Formula & Case & Theory & Shortest bond length between an C atom of the adsorbate and an Cu atom of the surface [Å] \\
\hline
HNCO adsorbed on bare Cu(111) & coverage 1.14 per nm², intact & rev-vdW-DF2 & 1.99 \\